{"compound": "Sm3SbO7", "space_group": "Cmcm", "method": "HSE06", "remark": "4f levels left out", "calculated electronic band gap [eV]": 4.6}
{"compound": "Mn2GaB2", "space_group": "Cmmm", "system": "(111) surface", "method": "r2SCAN", "γ_surf [J/m²]": 1.7}
{"compound": "O2Y3", "space_group": "No. 164", "method": "r2SCAN", "G [GPa]": 33, "Young's modulus E [GPa]": 87}
{"compound": "Cs4RbBiNbO3", "space_group": "Pca21", "method": "r2SCAN+rVV10", "total magnetic moment per atom [μ_B/atom]": 0.0}